Calculated properties

diamond (C), substitutional Mo, charge 0, spin 1, about Td symmetry, nucleus: C with 4 C at 1.54 to 1.56 Å, 2.96 Å from the atom with the most spin, mean of 12 alike by DD-PBE0 on HSE06 geometries => ¹³C Fermi contact term a 0.02 MHz, dipolar ¹³C hyperfine coupling constant T (A∥ = a_iso + 2T) 0.68 MHz, Voronoi atomic spin population ρ 0.003 electrons
4H-SiC in #186, defect pair of antisite Si on the C sublattice and an As substitutional on Si, 4H polytype, charge 0, spin 1/2, on the hexagonal site of C and the quasi-cubic site of Si, about Cs symmetry, nucleus: C with 4 Si at 1.89 Å, 3.56 Å from the atom with the most spin, mean of 2 alike by DD-PBE0 on HSE06 geometries (remark: this charge is never the stable one) => ¹³C Fermi contact term a 27.8 MHz, dipolar ¹³C hyperfine coupling constant T (A∥ = a_iso + 2T) 0.19 MHz, Voronoi atomic spin population ρ 0.006 electrons